First-principles data

Formula; Symmetry; Theory; Remark; Formation energy [eV/atom]
TaVMo2; Cmmm; r2SCAN; -; -0.1
Ga6P2As3Sb; P3m1, No. 156; PET-MAD-S 1.6 (machine-learned potential); -; -0.4
MgGeZn2O4; Pmm2, No. 25; LDA; -; -1.9
BiSb3P4Te4; P1, No. 1; MACE-MPA-0+D3(BJ) (machine-learned potential); -; 0.1
In2Ga2S3Se; R3m; r2SCAN; doubtful: it includes the strain energy of another functional's geometry; -0.7
L12 Pt3Pb; Pm-3m; RPA@r2SCAN; -; -0.2
Bi2Ag2RbCs3; Pm, No. 6; WC; doubtful: it includes the strain energy of another functional's geometry; -0.3
GaMg2In3Pd6; Cmmm, No. 65; SevenNet-l3i5 (machine-learned potential); doubtful: it relaxed to a cell whose proportions differ from the given one's by over 8%; -0.6